Simulation summary

- Si: the Si(001) surface with 3 F added, structure 7a5adc: PBEsol net change in energy since the start -1.60 eV